{"compound": "Te(10-10)/La2Zr2O7(110) interface", "method": "r2SCAN+rVV10", "work of interfacial separation [J m-2]": 0.289, "minimum interfacial distance [Å]": 2.82, "interface dipole Δ [eV]": 0.154}
{"compound": "interface of GaAsSb (Sb content 43.75%) with Al0.75Ga0.25As0.625Sb0.375, strained to AlAs0.75Sb0.25 (001)", "method": "HSE06 + SOC", "conduction band offset (Al0.75Ga0.25As0.625Sb0.375 relative to GaAs0.5625Sb0.4375) [eV]": 0.335, "valence band offset (GaAs0.5625Sb0.4375 relative to Al0.75Ga0.25As0.625Sb0.375) [eV]": 0.376, "theoretical bandgap of GaAs0.5625Sb0.4375 [eV]": 0.796, "theoretical bandgap of Al0.75Ga0.25As0.625Sb0.375 [eV]": 1.51}
{"compound": "Fm-3m BaO(100) on P-3m1 CaMg2Sb2(0001)", "method": "r2SCAN+rVV10 with HSE06 band edges", "valence band offset (BaO relative to CaMg2Sb2) [eV]": -2.66, "conduction band offset (BaO relative to CaMg2Sb2) [eV]": -0.612}
{"compound": "PtSe2(0001)/KH(110) Schottky contact", "method": "r2SCAN+rVV10 with HSE06 band edges", "remark": "this method failed a lab check: a barrier's change between two metals on one substrate", "n-type Schottky barrier height [eV]": 3.66, "p-type Schottky barrier height [eV]": 0.842}
{"compound": "TiSi2(021) [Cmcm]/c-BN(110) Schottky contact", "method": "r2SCAN+rVV10 with HSE06 band edges", "remark": "this method failed a lab check: a barrier's change between two metals on one substrate", "n-type Schottky barrier height [eV]": 2.86, "p-type Schottky barrier height [eV]": 2.93}
{"compound": "Al3PtHo2", "space_group": "P63/mmc, No. 194", "method": "r2SCAN meta-GGA", "ρ [g cm⁻³]": 8.85, "DOS at E_F [per eV per atom]": 0.702}
{"compound": "MoO3 on HfSeS", "method": "r2SCAN+rVV10", "remark": "unreliable, as it has next to no gap", "binding energy E_b [meV Å⁻²]": 10.1, "interface spacing [Å]": 2.96, "interface dipole Δ [eV]": 0.914}
{"compound": "VCr3Mn3Zn2SbS8", "space_group": "P31m, No. 157", "method": "r2SCAN meta-GGA", "remark": "the magnetic order is undecided", "net magnetic moment μ [Bohr magnetons per atom]": 0.00}
{"compound": "interface of In0.5Ga0.5As0.9375P0.0625 with InAlAs (In content 43.75%), strained to InP (001)", "method": "HSE06 + SOC", "conduction band offset (In0.4375Al0.5625As relative to In0.5Ga0.5As0.9375P0.0625) [eV]": 0.563, "valence band offset (In0.5Ga0.5As0.9375P0.0625 relative to In0.4375Al0.5625As) [eV]": 0.267, "theoretical bandgap of In0.5Ga0.5As0.9375P0.0625 [eV]": 0.698, "theoretical bandgap of In0.4375Al0.5625As [eV]": 1.53}
{"compound": "CuYO3", "space_group": "Pbcm, No. 57", "system": "compare: mixture", "method": "DFT (PBEsol)", "volume calculated with the PBEsol functional [A^3/atom]": 11.90, "formation energy calculated with the PBEsol functional [eV per atom]": -2.133}
{"compound": "MgF2(110)/RbLaO2(0001)", "method": "r2SCAN+rVV10 with HSE06 band edges", "valence band offset (MgF2 relative to RbLaO2) [eV]": -8.40, "conduction band offset (MgF2 relative to RbLaO2) [eV]": -3.51}
{"compound": "KBr(110)/SnSe(100) [Pnma] interface", "method": "r2SCAN+rVV10", "work of interfacial separation [J m-2]": 0.282, "minimum interfacial distance [Å]": 3.35, "interface dipole Δ [eV]": -0.423}